Calculated properties

scalar-relativistic Hartree-Fock gives the S–Sc pair (neutral atoms, isolated) (lowest state found, E(AB) − E(A) − E(B)) (remark: not checked against measurements) an interatomic potential energy U(r) at r = 0.15 Å of 11596.1 eV, an interatomic potential energy U(r) at r = 0.2 Å of 6654.2 eV, an interatomic potential energy U(r) at r = 0.25 Å of 4252.0 eV, an interatomic potential energy U(r) at r = 0.3 Å of 2897.2 eV, an interatomic potential energy U(r) at r = 0.35 Å of 1983.4 eV and an interatomic potential energy U(r) at r = 0.4 Å of 1400.8 eV. scalar-relativistic PBE0 predicts that an isolated pair of neutral Tc and Au atoms (lowest electronic state found, relative to the separate atoms) (remark: not checked against measurements) has an interatomic potential energy U(r) at r = 0.9 Å of 424.3 eV, an interatomic potential energy U(r) at r = 1 Å of 258.7 eV, an interatomic potential energy U(r) at r = 1.1 Å of 160.6 eV, an interatomic potential energy U(r) at r = 1.2 Å of 101.2 eV, an interatomic potential energy U(r) at r = 1.3 Å of 64.38 eV and an interatomic potential energy U(r) at r = 1.4 Å of 41.33 eV. scalar-relativistic CCSD(T) predicts that the O–Bi pair (neutral atoms, isolated) (lowest state found, E(AB) − E(A) − E(B)) (remark: not checked against measurements; lacks spin-orbit coupling, which matters here) has an interatomic potential energy U(r) at r = 1.5 Å of 2.324 eV, an interatomic potential energy U(r) at r = 1.6 Å of -0.775 eV and an interatomic potential energy U(r) at r = 1.8 Å of -3.283 eV. scalar-relativistic Hartree-Fock predicts that the Ar–Ni pair (neutral atoms, isolated) (lowest state found, E(AB) − E(A) − E(B)) (remark: not checked against measurements) has an interatomic potential energy U(r) at r = 1.1 Å of 46.57 eV, an interatomic potential energy U(r) at r = 1.2 Å of 32.12 eV, an interatomic potential energy U(r) at r = 1.3 Å of 22.56 eV, an interatomic potential energy U(r) at r = 1.4 Å of 16.11 eV, an interatomic potential energy U(r) at r = 1.5 Å of 11.28 eV and an interatomic potential energy U(r) at r = 1.6 Å of 8.111 eV. scalar-relativistic MP2 predicts that the Li–Ne pair (neutral atoms, isolated) (lowest state found, E(AB) − E(A) − E(B)) (remark: not checked against measurements) has an interatomic potential energy U(r) at r = 2 Å of 0.228 eV, an interatomic potential energy U(r) at r = 2.2 Å of 0.178 eV, an interatomic potential energy U(r) at r = 2.4 Å of 0.142 eV, an interatomic potential energy U(r) at r = 2.6 Å of 0.111 eV and an interatomic potential energy U(r) at r = 2.8 Å of 0.084 eV. scalar-relativistic ωB97M-V gives the N–Xe pair (neutral atoms, isolated) (lowest state found, E(AB) − E(A) − E(B)) (remark: not checked against measurements) an interatomic potential energy U(r) at r = 0.5 Å of 789.4 eV, an interatomic potential energy U(r) at r = 0.6 Å of 452.6 eV, an interatomic potential energy U(r) at r = 0.7 Å of 276.2 eV, an interatomic potential energy U(r) at r = 0.8 Å of 177.2 eV, an interatomic potential energy U(r) at r = 0.9 Å of 116.3 eV and an interatomic potential energy U(r) at r = 1 Å of 74.38 eV. scalar-relativistic r²SCAN gives an isolated pair of neutral Ba and Pt atoms (lowest electronic state found, relative to the separate atoms) (remark: not checked against measurements) an interatomic potential energy U(r) at r = 0.9 Å of 544.9 eV, an interatomic potential energy U(r) at r = 1 Å of 338.1 eV and an interatomic potential energy U(r) at r = 1.1 Å of 210.3 eV. scalar-relativistic r²SCAN gives the P–In pair (neutral atoms, isolated) (lowest state found, E(AB) − E(A) − E(B)) (remark: not checked against measurements) an interatomic potential energy U(r) at r = 0.25 Å of 7877.5 eV, an interatomic potential energy U(r) at r = 0.3 Å of 5248.4 eV, an interatomic potential energy U(r) at r = 0.35 Å of 3641.4 eV, an interatomic potential energy U(r) at r = 0.4 Å of 2557.1 eV, an interatomic potential energy U(r) at r = 0.45 Å of 1841.0 eV and an interatomic potential energy U(r) at r = 0.5 Å of 1360.3 eV. scalar-relativistic Hartree-Fock predicts that the Kr–I pair (neutral atoms, isolated) (lowest state found, E(AB) − E(A) − E(B)) (remark: not checked against measurements) has an interatomic potential energy U(r) at r = 2.2 Å of 5.116 eV, an interatomic potential energy U(r) at r = 2.4 Å of 2.829 eV, an interatomic potential energy U(r) at r = 2.6 Å of 1.574 eV, an interatomic potential energy U(r) at r = 2.8 Å of 0.879 eV, an interatomic potential energy U(r) at r = 3 Å of 0.490 eV and an interatomic potential energy U(r) at r = 3.25 Å of 0.234 eV. scalar-relativistic MP2 predicts that the Rb–Re pair (neutral atoms, isolated) (lowest state found, E(AB) − E(A) − E(B)) (remark: not checked against measurements) has an interatomic potential energy U(r) at r = 0.6 Å of 1704.2 eV, an interatomic potential energy U(r) at r = 0.7 Å of 968.2 eV, an interatomic potential energy U(r) at r = 0.8 Å of 583.2 eV, an interatomic potential energy U(r) at r = 0.9 Å of 361.7 eV and an interatomic potential energy U(r) at r = 1 Å of 227.9 eV. scalar-relativistic LDA gives the Ar–Sc pair (neutral atoms, isolated) (lowest state found, E(AB) − E(A) − E(B)) (remark: not checked against measurements) an interatomic potential energy U(r) at r = 3 Å of 0.000 eV, an interatomic potential energy U(r) at r = 3.25 Å of -0.027 eV and an interatomic potential energy U(r) at r = 3.5 Å of -0.042 eV. scalar-relativistic MP2 predicts that the Sr–Ba pair (neutral atoms, isolated) (lowest state found, E(AB) − E(A) − E(B)) (remark: not checked against measurements) has an interatomic potential energy U(r) at r = 0.35 Å of 8227.7 eV, an interatomic potential energy U(r) at r = 0.4 Å of 5634.5 eV, an interatomic potential energy U(r) at r = 0.45 Å of 4033.1 eV, an interatomic potential energy U(r) at r = 0.5 Å of 2997.5 eV, an interatomic potential energy U(r) at r = 0.6 Å of 1742.8 eV and an interatomic potential energy U(r) at r = 0.7 Å of 1031.0 eV. scalar-relativistic Hartree-Fock gives the Al–Ta pair (neutral atoms, isolated) (lowest state found, E(AB) − E(A) − E(B)) (remark: not checked against measurements) an interatomic potential energy U(r) at r = 0.6 Å of 745.4 eV, an interatomic potential energy U(r) at r = 0.7 Å of 436.9 eV and an interatomic potential energy U(r) at r = 0.8 Å of 274.9 eV. scalar-relativistic MP2 predicts that the Na–Hf pair (neutral atoms, isolated) (lowest state found, E(AB) − E(A) − E(B)) (remark: not checked against measurements) has an interatomic potential energy U(r) at r = 0.6 Å of 621.8 eV, an interatomic potential energy U(r) at r = 0.7 Å of 354.6 eV and an interatomic potential energy U(r) at r = 0.8 Å of 215.2 eV. scalar-relativistic LDA gives an isolated pair of neutral Be and Zn atoms (lowest electronic state found, relative to the separate atoms) (remark: not checked against measurements) an interatomic potential energy U(r) at r = 2.4 Å of -0.311 eV. scalar-relativistic Hartree-Fock gives an isolated pair of neutral Ti and Fe atoms (lowest electronic state found, relative to the separate atoms) (remark: not checked against measurements) an interatomic potential energy U(r) at r = 0.2 Å of 10657.7 eV, an interatomic potential energy U(r) at r = 0.25 Å of 6539.3 eV, an interatomic potential energy U(r) at r = 0.3 Å of 4183.5 eV, an interatomic potential energy U(r) at r = 0.35 Å of 2806.2 eV, an interatomic potential energy U(r) at r = 0.4 Å of 1971.7 eV and an interatomic potential energy U(r) at r = 0.45 Å of 1440.1 eV. scalar-relativistic CCSD(T) gives the Al–S pair (neutral atoms, isolated) (lowest state found, E(AB) − E(A) − E(B)) (remark: not checked against measurements) an interatomic potential energy U(r) at r = 0.4 Å of 1020.2 eV, an interatomic potential energy U(r) at r = 0.45 Å of 771.6 eV, an interatomic potential energy U(r) at r = 0.5 Å of 568.0 eV, an interatomic potential energy U(r) at r = 0.6 Å of 320.6 eV, an interatomic potential energy U(r) at r = 0.7 Å of 193.2 eV and an interatomic potential energy U(r) at r = 0.8 Å of 123.3 eV. scalar-relativistic r²SCAN gives an isolated pair of neutral Na and Os atoms (lowest electronic state found, relative to the separate atoms) (remark: not checked against measurements) an interatomic potential energy U(r) at r = 0.6 Å of 667.0 eV, an interatomic potential energy U(r) at r = 0.7 Å of 386.5 eV and an interatomic potential energy U(r) at r = 0.8 Å of 237.7 eV. scalar-relativistic MP2 predicts that the Fe–Tc pair (neutral atoms, isolated) (lowest state found, E(AB) − E(A) − E(B)) (remark: not checked against measurements) has an interatomic potential energy U(r) at r = 0.7 Å of 530.0 eV, an interatomic potential energy U(r) at r = 0.8 Å of 292.9 eV, an interatomic potential energy U(r) at r = 0.9 Å of 167.0 eV, an interatomic potential energy U(r) at r = 1 Å of 95.84 eV and an interatomic potential energy U(r) at r = 1.1 Å of 53.60 eV. scalar-relativistic r²SCAN predicts that an isolated pair of neutral W and Hg atoms (lowest electronic state found, relative to the separate atoms) (remark: not checked against measurements; lacks spin-orbit coupling, which matters here) has an interatomic potential energy U(r) at r = 1.2 Å of 133.1 eV, an interatomic potential energy U(r) at r = 1.3 Å of 87.21 eV, an interatomic potential energy U(r) at r = 1.4 Å of 58.01 eV, an interatomic potential energy U(r) at r = 1.5 Å of 39.00 eV, an interatomic potential energy U(r) at r = 1.6 Å of 26.11 eV and an interatomic potential energy U(r) at r = 1.8 Å of 11.70 eV. scalar-relativistic MP2 predicts that the Te–Pb pair (neutral atoms, isolated) (lowest state found, E(AB) − E(A) − E(B)) (remark: not checked against measurements; lacks spin-orbit coupling, which matters here) has an interatomic potential energy U(r) at r = 2 Å of 1.543 eV, an interatomic potential energy U(r) at r = 2.2 Å of -2.217 eV and an interatomic potential energy U(r) at r = 2.4 Å of -3.683 eV. scalar-relativistic PBE0 gives an isolated pair of neutral Si and Tc atoms (lowest electronic state found, relative to the separate atoms) (remark: not checked against measurements) an interatomic potential energy U(r) at r = 0.5 Å of 1139.7 eV, an interatomic potential energy U(r) at r = 0.6 Å of 647.3 eV, an interatomic potential energy U(r) at r = 0.7 Å of 396.4 eV, an interatomic potential energy U(r) at r = 0.8 Å of 251.1 eV, an interatomic potential energy U(r) at r = 0.9 Å of 159.7 eV and an interatomic potential energy U(r) at r = 1 Å of 100.0 eV. scalar-relativistic r²SCAN gives the Nb–Hg pair (neutral atoms, isolated) (lowest state found, E(AB) − E(A) − E(B)) (remark: not checked against measurements) an interatomic potential energy U(r) at r = 0.8 Å of 716.9 eV, an interatomic potential energy U(r) at r = 0.9 Å of 434.9 eV, an interatomic potential energy U(r) at r = 1 Å of 270.7 eV, an interatomic potential energy U(r) at r = 1.1 Å of 172.7 eV, an interatomic potential energy U(r) at r = 1.2 Å of 112.5 eV and an interatomic potential energy U(r) at r = 1.3 Å of 74.42 eV. scalar-relativistic MP2 gives an isolated pair of neutral Ca and Mn atoms (lowest electronic state found, relative to the separate atoms) (remark: not checked against measurements) an interatomic potential energy U(r) at r = 0.25 Å of 5921.2 eV, an interatomic potential energy U(r) at r = 0.3 Å of 3842.2 eV, an interatomic potential energy U(r) at r = 0.35 Å of 2573.9 eV, an interatomic potential energy U(r) at r = 0.4 Å of 1790.6 eV, an interatomic potential energy U(r) at r = 0.45 Å of 1294.0 eV and an interatomic potential energy U(r) at r = 0.5 Å of 965.6 eV. scalar-relativistic ωB97M-V predicts that an isolated pair of neutral Tl and Bi atoms (lowest electronic state found, relative to the separate atoms) (remark: not checked against measurements) has an interatomic potential energy U(r) at r = 1 Å of 443.4 eV and an interatomic potential energy U(r) at r = 1.1 Å of 283.4 eV. scalar-relativistic Hartree-Fock predicts that an isolated pair of neutral Fe and Ni atoms (lowest electronic state found, relative to the separate atoms) (remark: not checked against measurements) has an interatomic potential energy U(r) at r = 0.25 Å of 7818.8 eV, an interatomic potential energy U(r) at r = 0.3 Å of 5052.0 eV, an interatomic potential energy U(r) at r = 0.35 Å of 3444.1 eV, an interatomic potential energy U(r) at r = 0.4 Å of 2429.8 eV, an interatomic potential energy U(r) at r = 0.45 Å of 1663.4 eV and an interatomic potential energy U(r) at r = 0.5 Å of 1157.8 eV. scalar-relativistic Hartree-Fock predicts that the Ne–Xe pair (neutral atoms, isolated) (lowest state found, E(AB) − E(A) − E(B)) (remark: the same calculation in r2SCAN missed its lab check on noble gases' repulsion below 80 eV) has an interatomic potential energy U(r) at r = 1.8 Å of 6.949 eV, an interatomic potential energy U(r) at r = 2 Å of 3.764 eV, an interatomic potential energy U(r) at r = 2.2 Å of 1.991 eV, an interatomic potential energy U(r) at r = 2.4 Å of 1.036 eV, an interatomic potential energy U(r) at r = 2.6 Å of 0.533 eV and an interatomic potential energy U(r) at r = 2.8 Å of 0.271 eV. scalar-relativistic ωB97M-V predicts that the Ni–Ag pair (neutral atoms, isolated) (lowest state found, E(AB) − E(A) − E(B)) (remark: not checked against measurements) has an interatomic potential energy U(r) at r = 0.3 Å of 8320.0 eV, an interatomic potential energy U(r) at r = 0.35 Å of 5593.2 eV, an interatomic potential energy U(r) at r = 0.4 Å of 3882.4 eV, an interatomic potential energy U(r) at r = 0.45 Å of 2792.2 eV, an interatomic potential energy U(r) at r = 0.5 Å of 2036.5 eV and an interatomic potential energy U(r) at r = 0.6 Å of 1063.0 eV. scalar-relativistic MP2 predicts that the Ca–Rb pair (neutral atoms, isolated) (lowest state found, E(AB) − E(A) − E(B)) (remark: not checked against measurements) has an interatomic potential energy U(r) at r = 1.5 Å of 26.93 eV, an interatomic potential energy U(r) at r = 1.6 Å of 20.01 eV, an interatomic potential energy U(r) at r = 1.8 Å of 11.52 eV, an interatomic potential energy U(r) at r = 2 Å of 6.720 eV, an interatomic potential energy U(r) at r = 2.2 Å of 4.411 eV and an interatomic potential energy U(r) at r = 2.4 Å of 3.050 eV. scalar-relativistic Hartree-Fock predicts that a pair of neutral La atoms in vacuum (lowest state found, E(AB) − E(A) − E(B)) (remark: not checked against measurements) has an interatomic potential energy U(r) at r = 0.8 Å of 804.6 eV, an interatomic potential energy U(r) at r = 0.9 Å of 518.2 eV, an interatomic potential energy U(r) at r = 1 Å of 349.1 eV, an interatomic potential energy U(r) at r = 1.1 Å of 244.5 eV, an interatomic potential energy U(r) at r = 1.2 Å of 174.6 eV and an interatomic potential energy U(r) at r = 1.3 Å of 125.7 eV. scalar-relativistic CCSD(T) gives the Se–Br pair (neutral atoms, isolated) (lowest state found, E(AB) − E(A) − E(B)) (remark: not checked against measurements) an interatomic potential energy U(r) at r = 1.2 Å of 62.46 eV, an interatomic potential energy U(r) at r = 1.3 Å of 40.36 eV, an interatomic potential energy U(r) at r = 1.4 Å of 25.39 eV, an interatomic potential energy U(r) at r = 1.5 Å of 15.32 eV, an interatomic potential energy U(r) at r = 1.6 Å of 8.624 eV and an interatomic potential energy U(r) at r = 1.8 Å of 1.410 eV. scalar-relativistic Hartree-Fock predicts that a pair of neutral Br atoms in vacuum (lowest state found, E(AB) − E(A) − E(B)) (remark: not checked against measurements) has an interatomic potential energy U(r) at r = 0.3 Å of 7908.1 eV, an interatomic potential energy U(r) at r = 0.35 Å of 5330.9 eV, an interatomic potential energy U(r) at r = 0.4 Å of 3726.1 eV, an interatomic potential energy U(r) at r = 0.45 Å of 2653.5 eV, an interatomic potential energy U(r) at r = 0.5 Å of 1955.2 eV and an interatomic potential energy U(r) at r = 0.6 Å of 1103.1 eV.